Simulation summary

| formula | case | method | remark | thermodynamically stable charge state across the entire band gap of Si [e] |
|---|---|---|---|---|
| near-interface N vacancy in Si2N2O/Si(001) | a-Si2N2O side, 2.4 Å from interface 1, site with 3 Si nearest neighbors | HSE06 hybrid DFT | one site in one model; shallow levels aren't counted; the defect moves or rebonds away from this site | 1 |
| Zr on Si's site near the interface of Hf0.5Zr0.5O2/SiO2 on Si(001) | d = 0.4 Å into a-SiO2 from the second SiO2–Hf0.5Zr0.5O2 interface (#3), 4 O nearest neighbours | TASK | one site in one model; shallow levels aren't counted | 0.00 |
| Hf_Si near the Si4O5N2/Si(001) interface | site with 1 N and 3 O neighbors in amorphous Si4O5N2, 1.7 Å away from interface 2 | HSE06 hybrid DFT | one site in one model; shallow levels aren't counted | 0.00 |
| O-vacancy–S complex near the interface of HfO2 on SiO2 on Si(001) | 0.1 Å from the upper (001) face of Si, interface 1, into amorphous SiO2 | r2SCAN meta-GGA | one site in one model; shallow levels aren't counted; includes a wider rearrangement of the stack | 0.00 |
| Si dangling bond (backed by three O) with added SH near the interface of SiO2 on Si(110) | at a depth of 4.3 Å in amorphous SiO2 from interface 2 | HISS | one site in one model; shallow levels aren't counted; a lower structure may be missing | 0.00 |